Q: What does DFT-HSE06 give for CaRu2BPb2 (P4/mmm)?
A: The mean density of states in a window of roughly ±0.2 eV centred on EF is 0.202 states/eV per atom.

Task: estimate the DFT-PBEsol result for MoZr2C2 (P-6m2).
Answer: mean density of states in a window of roughly ±0.2 eV centred on EF 0.377 states/eV per atom

Task: estimate the AM05 result for HgCd4O5 (C2/m) (remark: doubtful: the average over energy may be far from the value at the Fermi level itself, and can even change the other way).
Answer: mean density of states in a window of roughly ±0.2 eV centred on EF 0.290 states/eV per atom

Task: estimate the PBEsol+SOC result for CuAuPtSc (Pmmm) (using the ScPtNiCu cell parameters).
Answer: mean density of states in a window of roughly ±0.2 eV centred on EF 0.579 states/eV per atom

Task: estimate the LDA (VWN) result for RuPd5 (C2/m).
Answer: mean density of states in a window of roughly ±0.2 eV centred on EF 1.626 states/eV per atom

Q: What does DFT-r2SCAN give for HfTi3Si2Ge2 (Pm)?
A: The mean density of states in a window of roughly ±0.2 eV centred on EF is 0.280 states/eV per atom.

Q: What does optB88-vdW give for MoTaS2Se2 (P-6m2) (on the lattice of MoVS2Se2)?
A: The mean density of states in a window of roughly ±0.2 eV centred on EF is 0.466 states/eV per atom.

Task: estimate the vdW-DF2 result for CuRh8 (I4/mmm) (at 4 GPa).
Answer: mean density of states in a window of roughly ±0.2 eV centred on EF 2.011 states/eV per atom

Task: estimate the DFT-r2SCAN result for Sn2Au2Ce (I4/mmm) (remark: doubtful).
Answer: mean density of states in a window of roughly ±0.2 eV centred on EF 1.165 states/eV per atom and maximum local spin moment 1.147 Bohr magnetons

Task: estimate the DFT-PBEsol result for RhOsLa2Si4 (Amm2) ([100] axis strained uniaxially by +1%).
Answer: mean density of states in a window of roughly ±0.2 eV centred on EF 0.460 states/eV per atom, elastic strain energy 1.042 meV per atom and tension-positive uniaxial stress 1.744 GPa

Q: What does DFT-r2SCAN give for AuCaBa2 (Pmmn)?
A: The mean density of states in a window of roughly ±0.2 eV centred on EF is 1.158 states/eV per atom.

Task: estimate the MVS result for CuCo4 (I4/m).
Answer: mean density of states in a window of roughly ±0.2 eV centred on EF 0.860 states/eV per atom, spin polarization near EF -71.28 % and maximum local spin moment 1.881 Bohr magnetons

Task: estimate the rSCAN result for Co2WHf3Ge3 (Amm2).
Answer: mean density of states in a window of roughly ±0.2 eV centred on EF 0.508 states/eV per atom

Task: estimate the WC result for PtRu7 (P-6m2).
Answer: mean density of states in a window of roughly ±0.2 eV centred on EF 0.852 states/eV per atom

Task: estimate the DFT-PBEsol result for InPt2 (P63/mmc) (+1% (0001) biaxial strain).
Answer: mean density of states in a window of roughly ±0.2 eV centred on EF 0.343 states/eV per atom, elastic strain energy 4.425 meV per atom and average in-plane stress (σxx + σyy)/2 (tensile > 0) 4.136 GPa

Q: What does WC give for CuPt5P (P4/mmm) ([100] axis strained by +2.4%, remaining dimensions unchanged)?
A: The mean density of states in a window of roughly ±0.2 eV centred on EF is 0.825 states/eV per atom.